LAK run on orthorhombic Nb2Ti2ZrHfN6 (space group Amm2) (remark: doubtful: it includes the strain energy of another functional's geometry) finished: formation energy = -1.50 eV atom⁻¹
WC run on trigonal Ge5C (space group P3m1) finished: mean density of states in a window of roughly ±0.2 eV centred on E_F = 0.105 states/eV per atom
SevenNet-0 (machine-learned potential) run on rhombohedral Al3In2As2Sb3 (space group R3m) finished: cell volume per atom = 30.0 A^3/atom
GGA-PBEsol run on rhombohedral Ba2NI (space group R-3m) finished: conduction-band effective mass = 0.53 m0
HSE run on tetragonal CuPd2Mg (space group P4/mmm) finished: formation energy = -0.60 eV atom⁻¹
BEEF-vdW run on MgHgZn2Se4 (space group P3m1) (remark: without LO-TO splitting) finished: highest-frequency Γ mode without LO–TO splitting = 293 1/cm
GGA-PBEsol run on MgCd2Zn2Se5 (space group R3m) (remark: doubtful) finished: mean electronic dielectric constant ε_∞ = 6.957, lattice thermal conductivity (κ_xx + κ_yy + κ_zz)/3 at 300 K = 4.548 W/m·K, phonon thermal conductivity κ_ph in the plane normal to c at 300 K = 5.263 W/m·K, lattice thermal conductivity parallel to c (300 K) = 3.117 W/m·K, mean phonon thermal conductivity κ_ph at 300 K, excluding phonon-isotope scattering = 4.675 W/m·K, n_avg (long-wavelength limit, mean over directions) = 2.638
HISS+SOC run on rhombohedral NbLaBa2O6 (space group R-3) finished: theoretical min. direct gap = 5.452 eV
r²SCAN+D3(BJ) run on hexagonal PdCaO3 (space group P6_322) finished: static dielectric constant ε_0 = 10.1
PBEsol+DMFT run on tetragonal FePdOTe (space group P4/nmm), at 1.5 GPa finished: theoretical E_gap = 0.00 eV
r²SCAN run on hexagonal HfNbCSn (space group P-6m2) finished: cell volume per atom = 16.5 A^3/atom
rVV10 run on orthorhombic PtF2Br2 (space group Cmmm) finished: formation energy = -1.04 eV atom⁻¹
r²SCAN run on orthorhombic K2Rb2SeS (space group Pmn2_1), +1% biaxial strain in the (010) plane, other dimensions held finished: lowest ω_opt(Γ) (< 0 if imaginary) = 44.34 1/cm, mean electronic dielectric constant ε_∞ = 3.321, n_avg (long-wavelength limit, mean over directions) = 1.823
rVV10 run on trigonal AsSeCl (space group P3m1) finished: theoretical E_gap = 0.96 eV
N12 run on RbK2TaSe4 (space group I-42m) (remark: doubtful: the cell is unstable against strain in DFT) finished: single-crystal elastic constant C11 = 30.47 GPa, single-crystal elastic constant C12 = 6.85 GPa, single-crystal elastic constant C13 = 7.71 GPa, single-crystal elastic constant C33 = 17.80 GPa, single-crystal elastic constant C44 = 1.45 GPa
DD-RSH-CAM run on trigonal CdPb2I6 (space group P-31m), -0.75% biaxial strain in the (0001) plane finished: theoretical E_gap = 3.67 eV